DFT results

Task: estimate the PBEsol on HSE06 geometries result for a carbon–carbon defect pair (C_O–C_O) in baddeleyite (zirconia) (charge -1, spin 1/2, on the O site with 4 Zr at a mean 2.21 Å and the O site with 3 Zr at a mean 2.09 Å, about C1 symmetry, nucleus: Zr with 6 O at 2.03 to 2.51 Å and 1 C at 2.26 Å, 2.26 Å from the atom with the most spin) (remark: not checked against measurements; this charge is never the stable one).
Answer: quadrupole coupling eQVzz/h of ⁹¹Zr 37.2 MHz

Task: estimate the DFT-HSE06 result for silver at the hafnium position in HZO (space group #7) (polar orthorhombic phase, Hf and Zr in alternate (001) planes, charge +1, spin 1, about C1 symmetry, nucleus: Zr with 7 O at 2.02 to 2.26 Å, 4.37 Å from the atom with the most spin) (remark: not checked against measurements; a lower, rearranged state exists).
Answer: quadrupole coupling eQVzz/h of ⁹¹Zr -36.5 MHz and field-gradient asymmetry η 0.58